First-principles data

| Compound | Symmetry | Case | Method | Result |
|---|---|---|---|---|
| NiWHfSi₃ | #6 | - | DFT-r2SCAN | lattice parameter a 3.652 angstrom; cell parameter along the b axis 3.642 angstrom; lattice parameter c 6.876 angstrom; density ρ 9.520 g/cm^3; nearest-neighbor distance averaged over all atoms 2.492 angstrom; average distance d_avg from W to the 10 nearest atoms 2.596 angstrom |
| Si7CGe6 | R3 | Ga substituting for Si (site 3 of 3), 1 in 14 | DFT-r2SCAN | lattice parameter a 10.02 angstrom; lattice parameter c 9.339 angstrom; mean dopant-site bond length (CN = 4) 2.406 angstrom; change in cell volume per atom 0.439 % |